compound; case; functional; remark; shortest Zn-Zn distance within the cluster [Å]; shortest distance to a surface O atom [Å]; net Bader charge on the cluster [e]; net Hirshfeld spin moment on the cluster [μB]; adhesion energy against the free cluster frozen in this shape (positive if bound) [eV]
Zn_6 on W(110)-(2×1)-O (0.5 ML, threefold hollow sites); lowest heaped or upright form; r²SCAN+rVV10; -; 2.40; 2.11; 0.94; 0.0; 7.22
6-atom zinc cluster on the bare (110) surface of rutile TiO2; lowest heaped or upright form; r²SCAN+rVV10; depends on the slab's thickness; 2.31; 1.87; 2.26; 0.7; 5.68